Sc4PtAu2Ga (space group R-3m); PET-OMat-S (machine-learned potential); elastic tensor component C44: 29.87 GPa; Poisson's ratio (Hill): 0.351; polycrystalline longitudinal sound velocity: 4.011 km/s; transverse acoustic velocity vT in polycrystalline form: 1.924 km/s; θD from elastic constants: 240.5 K